Crystal & Space group & Case & Method & Remark & Calculated band gap [eV] & observed \\
\hline
ZnN6 & P21/c & +1% biaxial strain in the (001) plane & HSE06+D3(BJ) & - & 4.94 & - \\
GaO6PSr2 & Fm-3m, No. 225 & - & PBE0 & - & 3.63 & - \\
hexagonal molybdenum ditelluride & - & - & DSH & - & 1.15 & band gap 1.0 eV (2H, bulk, indirect) \\
GeScSe3 & Cmc21, No. 36 & (010) in-plane biaxial strain of +1%, no out-of-plane cell relaxation & HSE06 & - & 0.00 & - \\
GaV5 & Cmmm, No. 65 & - & HSE06 & - & 0.00 & - \\
HfSn2O6 & Cm & - & TPSSh & - & 3.13 & - \\
Ag4Au2NbS5Se3Ta & Pm, No. 6 & - & r²SCAN+SOC & - & 1.42 & - \\
Zr2AgAuZn2 & P-6m2 & at 2.5 GPa & r²SCAN+rVV10 & - & 0.00 & - \\
Si3Sn & R-3m, No. 166 & - & r²SCAN & - & 0.32 & - \\
YAgOTe & R-3m & - & DSH+SOC & - & 0.83 & - \\
Sc2Mn2Ni3Rh & Fmmm & - & HSE06 & doubtful: the cell isn't fully relaxed & 0.00 & - \\
Sb3AsN4O4 & P1 & - & HSE06 & - & 2.90 & - \\
GaInN4ScY & Pm, No. 6 & - & LDA & - & 0.91 & - \\
AuSn2 & C2/c, No. 15 & - & OFR2 & - & 0.00 & AuSn2 (Pbca): band gap 0 eV (a metal, no gap) \\
Mo2RuTi & Immm, No. 71 & - & r²SCAN & - & 0.00 & - \\
GeC (germanium carbide) & P63mc, No. 186 & using the SiC cell parameters & HSE06 & - & 3.19 & - \\
Al6NbTi & C2/m, No. 12 & - & HISS & - & 0.00 & - \\
BeMgO4Zn2 & I-42m, No. 121 & - & DD-PBE0 & - & 4.77 & - \\
Cl & P21/c & at 1.5 GPa & LDA & - & 1.61 & - \\
Cu2Si & Fm-3m, No. 225 & using the Cu2Ge cell parameters & r²SCAN & - & 0.00 & - \\
SrRuO3 (SRO) & Imma, No. 74 & - & AM05 & - & 0.00 & SrRuO3 (Pnma): band gap 0 eV (a metal, no gap) \\
Ag2Al2S3Te & C2, No. 5 & - & HSE06 & - & 2.63 & - \\
Cl6HgPdTl2 & C2/m, No. 12 & [001], [010] shear strain component = +1.5% & HSE06 & - & 2.83 & - \\
Al6MoNb & Cmmm, No. 65 & - & r²SCAN & - & 0.00 & - \\